When C interstitial at the asymmetric Σ27 (1 -4 1)/(-11 -4 5) grain boundary in bcc Mo (θ = 35.4°) (site ranked 1 of 67 by stability with a machine-learned interatomic potential (1 = most stable), 0.79 solute atoms/nm²) is calculated with r2SCAN (remark: the solute changed the boundary's structure), the nearest-neighbor C-Mo distance (shortest) is 2.05 angstrom, the Bader charge of the C solute is -1.47 e and the Voronoi volume of the C solute is 10.9 Å^3.